Calculated properties

We ran LDA on hafnium replacing zirconium in ZrTi2AgN (P4/mmm) (25% Hf) and found that its density of electronic states g(E) within roughly 0.4 eV on either side of the Fermi level is 0.824 states/eV per atom.